DFT results

Pd2Ag6Au (space group P42/mnm) by r²SCAN → magnitude of the Au quadrupole coupling constant 95.9 MHz, Au NQR frequency ν_NQR (highest line) 48.0 MHz
Fe3Ni4Rh (space group Pmma) by r2SCAN + spin-orbit coupling → MCA constant 0.38 MJ/m³, magnetic anisotropy ΔE 0.031 meV per magnetic atom, anisotropy field Ba 0.60 T, hardness parameter κ 0.44, upper bound on (BH)_max 473 kJ/m³